Calculated properties

DFT-r2SCAN gives LaSb2O4I in P4/mmm a me* of 0.21 m_0.
DFT-PBEsol gives Sr2ZnO2Br2 in C2/m a me* of 0.35 m_0.
DFT-PBEsol gives RbLaSe2 in P-3m1 a me* of 0.71 m_0.
DFT (LDA) predicts that Al2AsSb in P3m1 has a me* of 0.11 m_0.